r2SCAN meta-GGA predicts that EuPtH6 (R-3m) has a mean Bader basin volume (Eu) of 19.6 Å³, a mean Bader basin volume (Pt) of 20.0 Å³ and a mean Bader basin volume (H) of 6.7 Å³.
r2SCAN meta-GGA predicts that Sc2HfIr9 (P4/mmm) has a mean Bader basin volume (Sc) of 8.7 Å³, a mean Bader basin volume (Hf) of 10.7 Å³ and a mean Bader basin volume (Ir) of 17.1 Å³.
r2SCAN+rVV10 gives ScTlTe2 (R-3m) a mean Bader basin volume (Tl) of 30.9 Å³, a mean Bader basin volume (Sc) of 12.0 Å³ and a mean Bader basin volume (Te) of 40.7 Å³.
r2SCAN+rVV10 gives Cs3PaNp2Se6 (C2/m) a mean Bader basin volume (Cs) of 37.6 Å³, a mean Bader basin volume (Pa) of 22.6 Å³, a mean Bader basin volume (Np) of 23.0 Å³ and a mean Bader basin volume (Se) of 36.6 Å³.
r2SCAN meta-GGA predicts that TiCoPt2 (P4/mmm) has a mean Bader basin volume (Ti) of 8.8 Å³, a mean Bader basin volume (Co) of 11.2 Å³ and a mean Bader basin volume (Pt) of 18.1 Å³.
r2SCAN meta-GGA predicts that B8O (Pm) has a mean Bader basin volume (B) of 6.9 Å³ and a mean Bader basin volume (O) of 11.2 Å³.
r2SCAN+U+rVV10 gives iron(II) perrhenate (FeRe2O8) (C2/m) a mean Bader basin volume (Fe) of 9.2 Å³, a mean Bader basin volume (Re) of 11.3 Å³ and a mean Bader basin volume (O) of 15.9 Å³.
r2SCAN meta-GGA predicts that IrBa2N2 (I4/mmm) has a mean Bader basin volume (Ba) of 26.0 Å³, a mean Bader basin volume (Ir) of 26.2 Å³ and a mean Bader basin volume (N) of 17.3 Å³.
r2SCAN meta-GGA gives Ti6MgS12 (C2/m) a mean Bader basin volume (Mg) of 5.7 Å³, a mean Bader basin volume (Ti) of 8.9 Å³ and a mean Bader basin volume (S) of 26.1 Å³.
r2SCAN meta-GGA predicts that Zr5SnSb2 (I4/mcm) has a mean Bader basin volume (Zr) of 18.0 Å³, a mean Bader basin volume (Sn) of 26.7 Å³ and a mean Bader basin volume (Sb) of 30.9 Å³.
r2SCAN+U+rVV10 gives Cs4MnAs2Cl12 (R-3m) a mean Bader basin volume (Cs) of 35.9 Å³, a mean Bader basin volume (Mn) of 11.0 Å³, a mean Bader basin volume (As) of 14.3 Å³ and a mean Bader basin volume (Cl) of 30.3 Å³.
r2SCAN meta-GGA predicts that Mn22SiC6 (Fm-3m) has a mean Bader basin volume (Mn) of 10.6 Å³, a mean Bader basin volume (Si) of 14.0 Å³ and a mean Bader basin volume (C) of 9.6 Å³.
r2SCAN meta-GGA predicts that PaAs (Fm-3m) has a mean Bader basin volume (Pa) of 22.0 Å³ and a mean Bader basin volume (As) of 26.3 Å³.
r2SCAN meta-GGA predicts that strontium mononitride (SrN) (C2/m) has a mean Bader basin volume (Sr) of 22.1 Å³ and a mean Bader basin volume (N) of 20.6 Å³.
r2SCAN meta-GGA gives SnCuIrTi (F-43m) a mean Bader basin volume (Ti) of 9.9 Å³, a mean Bader basin volume (Ir) of 22.5 Å³, a mean Bader basin volume (Cu) of 12.9 Å³ and a mean Bader basin volume (Sn) of 16.7 Å³.
r2SCAN meta-GGA predicts that Sr3AtO6 (R-3) has a mean Bader basin volume (Sr) of 18.0 Å³, a mean Bader basin volume (At) of 13.4 Å³ and a mean Bader basin volume (O) of 17.9 Å³.